Computed values

| Compound | Symmetry | System | Method | Result |
|---|---|---|---|---|
| Os$_3$O$_6$Br$_5$Cl | Fmm2 | uniaxial [100] strain of -1% | rev-vdW-DF2 | electronic DOS in a window of about ±0.4 eV centered on the Fermi energy 0.682 states/eV per atom; total energy per atom referenced to zero strain 0.785 meV per atom; σ$_{uniaxial}$ (tensile > 0) -1.157 GPa |
| Ni$_5$AgSe | P4/mmm | lattice fixed to that of Pd$_5$AgSe | HSE06 | calculated electronic band gap 0.00 eV |